Calculated properties

Calculations on Sr on Si's site in 3C-SiC [F-43m] (charge +2, 2 unpaired electrons, no free-carrier scattering, 1e20 defects/cm³) with r2SCAN + T-matrix and Boltzmann transport (remark: this method missed its lab check on dopants that give free carriers; leaves out scattering by the defect's spin or reorientation) yield an avg. phonon-defect scattering rate (ΔM only, f = 2 THz) of 0.35 ns⁻¹, an avg. phonon-defect scattering rate (ΔM only, f = 3 THz) of 2.4 ns⁻¹, an avg. phonon-defect scattering rate (ΔM only, f = 4 THz) of 13 ns⁻¹, an avg. phonon-defect scattering rate (ΔM only, f = 6 THz) of 250 ns⁻¹, an avg. phonon-defect scattering rate (ΔM only, f = 8 THz) of 110 ns⁻¹ and an avg. phonon-defect scattering rate (ΔM only, f = 12 THz) of 54 ns⁻¹.